Simulation summary

SnSbTe3 in P21/m, ultrathin sheet, 1 layer thick | rVV10 | E_vac − EF: 5.09 eV
A15 triniobium aluminide, Cr_Nb, sublattice concentration 1/24 | HSE06 | density of electronic states g(E) within roughly 0.4 eV on either side of the Fermi level: 0.769 states/eV per atom | DOS spin polarization near EF: -2.44 % | total spin moment ms of the cell: 5.106 μ_B | largest on-site spin moment: 3.701 μ_B
Al4Lu3LaO12 in Im-3m | HSE06+BSE | n at 589 nm including e–h interaction: 2.163
C11b Cr2Al in I4/mmm, Ti substituting for Cr, 1 in 18 | PBEsol | density of electronic states g(E) within roughly 0.4 eV on either side of the Fermi level: 0.778 states/eV per atom
InNi5Se in P4/mmm, Br_Se, sublattice concentration 1/4 | PBEsol | substitutional energy: 2.10 eV
Cu3Ag2Pt in Pmmm, Zn_Ag, sublattice concentration 1/12 | HSE06 | substitutional energy: -1.05 eV
Hg5MgSeTe5 in P1 | HSE06 | computed energy of the lowest unoccupied state relative to the highest occupied state: 0.193 eV
AlZr4 (001) surface in I4/m, 6.4-Å-thick slab | PBEsol | surface energy σ: 1.68 J m⁻²